DFT (LDA) run on SnSi₅ in P3m1, #156, point defect Al(Si) (site 1 of 10), 1 in 30 finished: average DOS within approximately ±0.4 eV of the Fermi level = 0.112 states/eV per atom
HISS run on YRh₅SnP₂ in P4/mmm, #123, neutral point defect V(P), 36-atom cell finished: average DOS within approximately ±0.4 eV of the Fermi level = 0.354 states/eV per atom
DFT (LDA) run on Y₂IrNi₃Ga₄ in P4̄m2, #115, neutral point defect Ga(Y), 30-atom cell finished: average DOS within approximately ±0.4 eV of the Fermi level = 0.530 states/eV per atom
DFT (LDA) run on Ti₅TaC₅ in P1̄, #2 finished: average DOS within approximately ±0.4 eV of the Fermi level = 0.367 states/eV per atom
hybrid DFT (HSE06) run on YRu₆P₄ in P6̄m2, #187, neutral point defect V(Ru) (12-fold site), 33-atom cell (remark: doubtful: the average over energy may be far from the value at the Fermi level itself, and can even change the other way) finished: average DOS within approximately ±0.4 eV of the Fermi level = 0.340 states/eV per atom
DFT (r2SCAN) run on Sr2Rh4InAs3 in P-4m2, neutral Rh vacancy (site 1 of 3), 30-atom cell finished: average DOS within approximately ±0.4 eV of the Fermi level = 0.536 states/eV per atom
DFT (r2SCAN) run on MnNiS₄ in Imma, #74 (remark: not the ground state) finished: average DOS within approximately ±0.4 eV of the Fermi level = 0.257 states/eV per atom, spin polarization near the Fermi level = -6.46 %, largest single-site spin moment (m_max) = 3.040 μ_B
DFT (LDA) run on ScZrN₂ in R3̄m, #166, point defect As(N), 1 in 14 finished: average DOS within approximately ±0.4 eV of the Fermi level = 0.251 states/eV per atom